Computed values

Zn2NiSi (zinc nickel silicide) (P63/mmc) by DFT-PBEsol -> formation energy per atom -0.2 eV/atom
1T-CrS2 by optB88-vdW -> N(E) within ~0.4 eV of EF 0.655 states/eV per atom, spin polarisation of the electronic states near the Fermi level 80.99 %, largest on-site spin moment 2.343 μB
Ca2Sn3O8 (calcium tin oxide) (C2/m), under an applied pressure of 15 GPa by DFT-PBEsol -> static εr 8
CdZn4O5 (cadmium zinc oxide) (R3m) by revPBE0+SOC -> calculated minimum direct band gap 2.452 eV
Cs2SiGeH6 (Pm), using the Rb2SiGeH6 cell parameters by r2SCANh+SOC -> calculated minimum direct band gap 2.913 eV
NiCo2Ge2 (nickel cobalt germanide) (P3m1) by DFT-PBEsol -> formation energy per atom -0.2 eV/atom
BaBeAsH (P3m1) by SCAN+rVV10 -> atomic volume 18 Å³ per atom
Hf2CN (I41/amd) by DFT-PBEsol -> atomic volume 12 Å³ per atom
Cd2AlPN4 (Pmn21) by DFT-PBEsol -> bulk modulus B 170 GPa
intermetallic Au5Ag (P-62m) by DFT-r2SCAN -> lattice constant a 5.018 Å, c-axis length 4.819 Å, density 17.26 g cm⁻³, mean nearest-neighbour (NN) spacing 2.897 Å, shortest Au–neighbor distance in the first coordination shell 2.896 Å, maximum first-shell Au–neighbour separation r_max 2.934 Å
Ti3HfC2N2 (Cmmm), on the lattice of Ti3NbC2N2 by DFT-r2SCAN -> calculated band gap 0.0 eV
YSc2In3S6 (yttrium scandium indium sulfide) (C2/m) by DFT (LDA) (remark: doubtful) -> electron band mass 1.01 m_e